Calculated properties

With HISS, we obtain for an unsaturated bond on a Ga atom bonded to three N atoms, close to the interface of SiO2 on the polar faces of Al0.25Ga0.75N (0.6 Å into the Al0.25Ga0.75N from interface 1, the metal face, (0001), of Al0.25Ga0.75N against SiO2, total charge 0, reaction: Ga• + HCl → Ga-Cl + H) (remark: one path at one site in one model; the released atom ends up bonded, not free; an end point may not be fully relaxed; may include a change elsewhere in the stack; not checked against measurements) an energy of the final state with respect to the neutral dangling bond plus free HCl of -0.21 eV and a reaction energy for infinitely separated reactants and products of 0.65 eV.
With B2GP-PLYP-D3(BJ)//ωB97X-D3(BJ), we obtain for gaseous MoO (name: molybdenum monoxide) (remark: not checked against measurements; a ground state's spin is unsure) an adiabatic EA of 1.05 eV and an anion vertical detachment energy of 1.06 eV.
With CCSD(T)//PBE0-D3(BJ), we obtain for the gas-phase reaction WF(OH)5 → W(OH)5 + F a ΔH_diss(298 K) of the bond of 432.2 kJ/mol.
With DFT-r2SCAN, we obtain for a Zn atom (bonded to 4 O; 3.81 Å from the defect) at an O vacancy holding one H (charge +1; as H on metal; the missing O was bonded to 1 In and 2 Ga; nearest metals Ga at 1.5 Å, Ga at 2.0 Å, In at 2.5 Å, In at 3.2 Å and Ga at 3.6 Å) in a-InGaZnO4 obtained at a quenching rate of 3 K ps⁻¹ (remark: not checked against measurements; a learned potential made the glass; includes a lasting rearrangement of the glass; without the cell's charged background, about 0.2 eV higher per unit of positive charge; with the core hole its sign may differ) an initial-state ΔBE(Zn 1s) vs. the Zn mean in the defect-free film of 0.08 eV and an initial-state zinc 1s core-electron binding energy minus that of the same atom without the defect of -0.27 eV.
With transition-state theory on r2SCAN+rVV10, we obtain for the reaction O-H* + RuO4 → O-RuO3(OH)* on amorphous Ta2O5 with 4.7 OH per 100 Å² of surface (1.27 nm² surface unit cell, gas-phase pressure of 10 Pa) (remark: this method missed its lab check on sticking probabilities; a lower path may exist; one patch of a glass that a learned potential made; the product can fall back, so it assumes a further step that takes 1 s; the slab has a lower form) a log10 of the net rate per site in s⁻¹ at 150 °C, ignoring competing reactions of -18.2, a log10 of the net rate per site in s⁻¹ at 250 °C, ignoring competing reactions of -17.3, a log10 of the net rate per site in s⁻¹ at 350 °C, ignoring competing reactions of -16.7 and a log10 of the net rate per site in s⁻¹ at 450 °C, ignoring competing reactions of -16.2.
Calculations on the etch step (*O)2SiF2 + HBr(g) → (*O)SiBrF2 + *OH (HBr breaking the Si-O back bond; once the site has reacted with 1 HF) on SiO2 (amorphous, OH surface density 4.1/nm²) (central Si with r(Si–F) = 1.57, 1.58 Å and r(Si–O) = 1.60, 1.61 Å before reaction, scissile bond 1.61 Å, A_cell = 1.45 nm²) with r2SCAN+rVV10 (remark: this method missed its lab check on barriers; one patch of a glass that a learned potential made; one site of one small amorphous model; the surface is metastable, as it has a lower form) yield an activation energy from the adsorbed state of 1.26 eV, a TS energy relative to isolated reactants of 0.86 eV and an E_a (reverse) of 0.81 eV.
Calculations on the gas-phase reaction Zn(acac)2(py) → Zn(acac)2 + pyridine (acac: acetylacetonato, py: pyridine) with a collision-limit estimate on r2SCAN-D4//PBE0-D3(BJ) (remark: not checked against measurements) yield a common logarithm of an upper bound on the high-pressure-limit rate constant in s⁻¹ at 200 °C of 13.0.
With r2SCAN+rVV10, we obtain for a free-standing (01-12) film of 3 cation layers cut from α (corundum, R-3c) Al2O3 (indexed on a 4.8 × 4.8 × 13.0 Å cell, bare) (remark: not checked against measurements; the k-mesh can miss a band edge) an E_vac − E_CBM(bulk) at the surface with the higher vacuum level of 1.77 eV and a bulk-based EA of the surface with the lower E_vac of -0.10 eV.
With optB88-vdW//rev-vdW-DF2, we obtain for the Al(CH3)2BrCl* + ScBr2* → Al(CH3)BrCl* + Sc(CH3)Br2* step on the (111) surface of Al3Sc with mixed Al/Sc termination (remark: the same calculation in rev-vdW-DF2 missed its lab check; the saddle is only one stage's, and another may be higher; DFT didn't follow the whole path) an activation barrier with respect to the separately adsorbed reactants of 0.96 eV.
Calculations on C substituting for As paired with antisite As on the Ga sublattice in zinc-blende gallium arsenide [F-43m] (charge -1, C3v symmetry, local vibrational mode: the 2nd highest of 2) with PBEsol at r2SCAN's lattice (remark: the cell may be too small) yield a harmonic vibrational frequency (64-site supercell, single k-point) of 439 cm⁻¹.
Calculations on a gain peak (mostly the antisymmetric deformation of CH3 bonded to N; the higher in wavenumber of 2 such) in the infrared difference spectrum (after less before, reacting groups only, field normal to the surface, 20 cm-1 line width) of the step Si-H* + Hf(NEtMe)4 → Si-Hf(NEtMe)3* + HNEtMe on H–Si(111) (one Si–H bond per surface Si) (cell area 1.2 nm²) with r2SCAN+rVV10 (remark: not checked against measurements; this method's intensities are noisy on Si and Ge, and weak ones by twofold or more; the product may have lower forms) yield an IR intensity gained per cell (single-line equivalent at equal height) of 16 km/mol.
Calculations on acetylacetone (enol) adsorbed on bare rutile SnO2(110) (coverage 0.78 per nm², reacted: split into C5H7O2 (on Sn) and H (on O), 1 O-H bond opened) with ωB97M-V//r2SCAN+rVV10 (remark: depends on the slab's thickness; other products may be lower) yield a reactive adsorption energy E_ads vs. gas-phase adsorbate (more negative = stronger binding) of -3.47 eV.
Calculations on CHCC(ads) → CH(ads) + C2(ads) on Cu(111) with harmonic transition-state theory on rev-vdW-DF2 (remark: this method missed its lab check on barriers) yield a log10(k_f/s⁻¹) at 200 °C of -5.6, a log10(k_f/s⁻¹) at 300 °C of -2.4, a log10(k_f/s⁻¹) at 400 °C of -0.1 and a log10 of the backward rate constant in site⁻¹ s⁻¹ at 300 °C and unit coverages of 6.9.
With DFT-r2SCAN, we obtain for an O vacancy in amorphous In-Ga-Zn oxide (In:Ga:Zn = 2:3:1) (remark: a learned potential made the glass; not checked against measurements) an inter-sample standard deviation of the long-range activation barrier for migration from the deepest site, charge state +2 of 0.26 eV.
With PBE0-D3(BJ)//ωB97X-D3(BJ), we obtain for the gas-phase dissociative ionization e⁻ + PHEt → PH + C2H5⁺ + 2 e⁻ (remark: not checked against measurements) a thermodynamic threshold (T = 0 K) of 10.89 eV.
With r2SCAN ΔSCF on r2SCAN+rVV10 geometries, we obtain for a surface Ir atom (bonded to 9 Ir, and to N of the adsorbate; 0.1 Å above the adsorbate-free surface's top heavy atom) beside intact adsorbed NMe3 on clean (111) surface of iridium (adsorbate coverage of 0.98 per nm²) (remark: its lab check passed, but had no case like this) an Ir 4f7/2 core-electron binding energy (CEBE) from E_F on a scale anchored to one measured line of 60.63 eV, a XPS chemical shift of Ir 4f7/2 from the substrate component of -0.18 eV, an initial-state part of BE(Ir 4f7/2) − BE(substrate Ir 4f7/2) of -0.26 eV and a final-state component of the Ir 4f7/2 CLS (referenced to the substrate line) of 0.08 eV.